crystal, case, functional, remark, interlayer spacing between cation layers 1 and 2 (numbered from the positively polarized surface) [Å], interlayer spacing between cation layers 2 and 3 (numbered from the positively polarized surface) [Å], interlayer spacing between cation layers 3 and 4 (numbered from the positively polarized surface) [Å], interlayer spacing between cation layers 4 and 5 (numbered from the positively polarized surface) [Å], interlayer spacing between cation layers 5 and 6 (numbered from the positively polarized surface) [Å], interlayer spacing between cation layers 6 and 7 (numbered from the positively polarized surface) [Å]
unsupported (101) nanosheet comprising 8 cationic layers of orthorhombic Pca21-HfO2, "polar axis c, at +3% biaxial strain, bare", r2SCAN+rVV10, not checked against measurements; it may have no barrier to the lower form; only metastable, 1.231, 2.066, 1.625, 1.794, 1.791, 1.740